Computed values

Au2SnBi(11-20) surface (P-6m2), 8.9 Å film | BLYP (remark: doubtful: it includes the strain energy of another functional's geometry) | surface energy: 0.2 J/m2
Cu3Nb2O8(010) surface (P-1), 14.4 Å film | PET-OMat-S (machine-learned potential) (remark: not the ground state) | surface energy: 1.8 J/m2
GaAl2AsSb2(010) surface (Cm), 8.5 Å film | DFT (PBEsol) | surface energy: 0.6 J/m2
melilite-type Ba2CuGe2O7(100) surface, 8.5 Å film | PBEsol+U (remark: doubtful: it includes the strain energy of another functional's geometry) | surface energy: 1.5 J/m2
scandium chromite(001) surface (Pnma), 7.5 Å film | r2SCAN meta-GGA (remark: not the ground state) | surface energy: 1.9 J/m2
SnTe3(110) surface (P4/mmm), 15.7 Å film | DFT (PBEsol) (remark: doubtful) | surface energy: 0.2 J/m2
BaNi3(11-20) surface (R-3m), 4.1 Å film | HISS (remark: doubtful: it includes the strain energy of another functional's geometry) | surface energy: 0.3 J/m2
YbGa(110) surface (Pm-3m), 10.0 Å film | PET-OMat-S (machine-learned potential) | surface energy: 1.0 J/m2
Mg2ZnN2(110) surface (I4/mmm), 8.8 Å film | DFT-LDA (remark: doubtful: the cell isn't fully relaxed) | surface energy: 0.8 J/m2
HfZrW2C4(010) surface (C2/m), 6.3 Å film | DFT (PBEsol) | surface energy: 3.2 J/m2
ordered Ba0.5Sr1.5Cu(110) surface (C2/m), 8.3 Å film | HSE06 hybrid DFT (remark: doubtful: it includes the strain energy of another functional's geometry) | surface energy: 0.5 J/m2
V7Co(100) surface (I4/mmm), 8.2 Å film | r2SCAN meta-GGA | surface energy: 2.8 J/m2
Pt3Ag2(110) surface (I4/mmm), 7.8 Å film | r2SCAN meta-GGA | surface energy: 1.5 J/m2
HfTaSi(100) surface (P4/nmm), 5.7 Å film | rev-vdW-DF2 (remark: doubtful: it includes the strain energy of another functional's geometry) | surface energy: 2.7 J/m2
VCoNi2Si5(010) surface (Imm2), 5.7 Å film | r2SCAN meta-GGA | surface energy: 2.0 J/m2
Hf2TaNbO8 (Cmm2), (010) surface, 10.2 Å film | r2SCAN meta-GGA (remark: doubtful: a label or description may not fit the structure that was computed) | surface energy: 1.0 J/m2
MgZr3Rh4 (R-3m), (11-20) surface, 4.6 Å film | DFT (PBEsol) | surface energy: 1.6 J/m2
YAuO2(10-10) surface (R-3m), 10.2 Å film | HISS (remark: doubtful: it includes the strain energy of another functional's geometry) | surface energy: 2.2 J/m2
MoRh(110) surface (P4/mmm), 5.8 Å film | r2SCAN meta-GGA | surface energy: 3.1 J/m2
CrIr (Pmma), (100) surface, 12.5 Å film | vdW-DF-cx (remark: doubtful: it includes the strain energy of another functional's geometry) | surface energy: 3.2 J/m2
ScAgCuIn(110) surface (F-43m), 6.9 Å film | AM05 (remark: doubtful: it includes the strain energy of another functional's geometry) | surface energy: 1.4 J/m2
Pb4CdS5(100) surface (I4/m), 9.2 Å film | r2SCAN+SOC | surface energy: 0.3 J/m2
Ta2NbAsP2(010) surface (Amm2), 19.9 Å film | r2SCAN+D3(BJ)-ATM | surface energy: 3.0 J/m2
Ti3Cu2Ga(110) surface (P4/mmm), 3.9 Å film | DFT (PBEsol) | surface energy: 1.9 J/m2
Ga2AlB2As5 (Cm), (010) surface, 7.4 Å film | HSE06 hybrid DFT | surface energy: 0.7 J/m2
Mg2HfO4 (C2/m), (010) surface, 8.2 Å film | DFT (PBEsol) | surface energy: 1.5 J/m2
Co3Ni(11-20) surface (R-3m), 6.1 Å film | HSE03 (remark: doubtful: it includes the strain energy of another functional's geometry) | surface energy: 1.9 J/m2
K3Cl2I(11-20) surface (P-3m1), 6.9 Å film | r2SCAN meta-GGA | surface energy: 0.2 J/m2
LaPtGa3(100) surface (I4mm), 6.5 Å film | MACE-MPA-0 (machine-learned potential) | surface energy: 1.0 J/m2
CsRhSe2(11-20) surface (P-3m1), 5.8 Å film | DFT (PBEsol) | surface energy: 0.6 J/m2
KAuBr3(100) surface (C2/m), 16.2 Å film | r2SCAN+SOC (remark: doubtful: it includes the strain energy of another functional's geometry) | surface energy: 0.2 J/m2
BaIrRh2In4(10-10) surface (R-3m), 6.5 Å film | HSE06 hybrid DFT (remark: doubtful: it includes the strain energy of another functional's geometry) | surface energy: 1.2 J/m2